Simulation summary

HSE06+D3(BJ) predicts that VMoS4 (space group #38) has a near-Fermi-level density of states (DOS, window half-width ≈ 0.2 eV) of 0.295 states/eV per atom. DFT (PBEsol) predicts that D022 NbNi3 (+2% uniaxial strain along [001]) has a near-Fermi-level density of states (DOS, window half-width ≈ 0.2 eV) of 0.418 states/eV per atom, a Fermi velocity averaged over the Fermi surface of 4.024 10⁵ m/s, an E_strained − E_unstrained of 3.292 meV/atom and a uniaxial stress (+ tensile, − compressive) of 4.509 GPa. DFT (PBEsol) predicts that Sn2CSi (space group #160) (remark: doubtful) has a near-Fermi-level density of states (DOS, window half-width ≈ 0.2 eV) of 0.384 states/eV per atom. HISS+SOC gives TaPd2 (space group Cmcm) (+1.6% biaxial strain in the (001) plane) (remark: doubtful) a near-Fermi-level density of states (DOS, window half-width ≈ 0.2 eV) of 0.299 states/eV per atom, an E_strained − E_unstrained of 11.47 meV/atom and a mean in-plane stress (negative in compression) of 7.040 GPa. WC gives Mo3AlGa2Sb3 (space group Fmm2) (-1.6% biaxial strain in the (100) plane) a near-Fermi-level density of states (DOS, window half-width ≈ 0.2 eV) of 0.137 states/eV per atom. hybrid DFT (HSE06) predicts that Ca5Mg (space group #187) has a near-Fermi-level density of states (DOS, window half-width ≈ 0.2 eV) of 0.985 states/eV per atom. hybrid DFT (HSE06) gives AuInSn2 (space group #99) a near-Fermi-level density of states (DOS, window half-width ≈ 0.2 eV) of 0.346 states/eV per atom, a Fermi velocity averaged over the Fermi surface of 8.919 10⁵ m/s, an elastic modulus C11 of 62.76 GPa, an elastic modulus C12 of 68.00 GPa, an elastic modulus C13 of 51.40 GPa and an elastic modulus C33 of 64.05 GPa. DFT (PBEsol) predicts that Mg2Ag6B (space group Fm-3m) has a near-Fermi-level density of states (DOS, window half-width ≈ 0.2 eV) of 0.248 states/eV per atom. DFT-LDA predicts that SrCa2LaRh (space group #123) (on the lattice of SrCa2LaNi) has a near-Fermi-level density of states (DOS, window half-width ≈ 0.2 eV) of 0.829 states/eV per atom. MS0 gives HfMoS4 (space group R3m) a near-Fermi-level density of states (DOS, window half-width ≈ 0.2 eV) of 0.198 states/eV per atom. DFT (PBEsol) predicts that Au2In3Sn (space group #115) has a near-Fermi-level density of states (DOS, window half-width ≈ 0.2 eV) of 0.303 states/eV per atom, an isotropically averaged Drude plasma energy of 6.113 eV, an in-plane Drude plasma frequency of 6.213 eV, a bare c-axis plasma frequency ωp,c of 5.908 eV, a directionally averaged resistivity–mean free path product of 13.79 10⁻¹⁶ Ω m² and a basal-plane ρλ of 13.36 10⁻¹⁶ Ω m². optB86b-vdW gives IrPdGeSi (space group #31) a near-Fermi-level density of states (DOS, window half-width ≈ 0.2 eV) of 0.213 states/eV per atom. hybrid DFT (HSE06) gives Mn2FeGa (space group F-43m) (-2% biaxial strain in the (001) plane) a near-Fermi-level density of states (DOS, window half-width ≈ 0.2 eV) of 0.372 states/eV per atom, a spin polarization around the Fermi energy of -41.33 % and a maximum atom-resolved spin moment of 4.325 μ_B. hybrid DFT (HSE06) gives TiNiSi (space group P-62m) a near-Fermi-level density of states (DOS, window half-width ≈ 0.2 eV) of 0.341 states/eV per atom. PBEsol+SOC gives MgLaZn (space group #189) a near-Fermi-level density of states (DOS, window half-width ≈ 0.2 eV) of 0.915 states/eV per atom. DFT (PBEsol) gives Ni3SbSn2 (space group P6/mmm) a near-Fermi-level density of states (DOS, window half-width ≈ 0.2 eV) of 0.664 states/eV per atom, a modulus of rigidity (Hill average) of 55.21 GPa, a Hill-averaged Young's modulus of 144.8 GPa, an elastic modulus C11 of 193.4 GPa, an elastic modulus C12 of 100.2 GPa and an elastic modulus C13 of 87.16 GPa. TM predicts that MnAu5 (space group #189) (at 3 GPa) has a near-Fermi-level density of states (DOS, window half-width ≈ 0.2 eV) of 0.413 states/eV per atom, a spin polarization around the Fermi energy of -29.46 % and a maximum atom-resolved spin moment of 4.019 μ_B. DFT (r2SCAN) predicts that TaTiRu6 (space group #123) has a near-Fermi-level density of states (DOS, window half-width ≈ 0.2 eV) of 1.135 states/eV per atom. optB88-vdW predicts that LaRhP (space group #109) (-2.4% uniaxial strain along [110], other dimensions held) has a near-Fermi-level density of states (DOS, window half-width ≈ 0.2 eV) of 0.541 states/eV per atom, an E_strained − E_unstrained of 6.567 meV/atom and a uniaxial stress (+ tensile, − compressive) of -4.375 GPa. r2SCAN+rVV10+SOC gives Ti2MoRu (space group Fm-3m) a near-Fermi-level density of states (DOS, window half-width ≈ 0.2 eV) of 0.920 states/eV per atom and a Fermi velocity averaged over the Fermi surface of 4.872 10⁵ m/s. HISS predicts that TaNi5 (space group #65) (-1.5% biaxial strain in the (001) plane) has a near-Fermi-level density of states (DOS, window half-width ≈ 0.2 eV) of 0.381 states/eV per atom, an E_strained − E_unstrained of 5.531 meV/atom and a mean in-plane stress (negative in compression) of -5.218 GPa. DFT (r2SCAN) gives Nb2W2CN3 (space group #6) a near-Fermi-level density of states (DOS, window half-width ≈ 0.2 eV) of 0.249 states/eV per atom. DFT (PBEsol) gives LaRh2Si2C (space group I4/mmm) (on the lattice of LaRh2Si2N) a near-Fermi-level density of states (DOS, window half-width ≈ 0.2 eV) of 0.429 states/eV per atom. OFR2 predicts that FePd3 (space group #139) has a near-Fermi-level density of states (DOS, window half-width ≈ 0.2 eV) of 0.636 states/eV per atom, a Fermi velocity averaged over the Fermi surface of 3.234 10⁵ m/s, a spin polarization around the Fermi energy of -41.03 % and a maximum atom-resolved spin moment of 3.306 μ_B. Measurements on FePd3 (ordered, Pm-3m) find an ordered moment of 3.1 μB (for Fe).